DFT results

low-density amorphous InGaZnO₄ (5.24 g/cm³), O atom (bonded to 2 In and 1 Zn; 3.39 Å from the defect) at interstitial H (charge +1; as a hydroxyl; nearest metals Zn at 2.6 Å, Zn at 2.6 Å, In at 2.8 Å, In at 2.9 Å and Ga at 3.2 Å); r²SCAN (remark: such values missed their lab check; a learned potential made the glass); ¹⁷O C_Q: 5.24 MHz; quadrupolar asymmetry: 0.65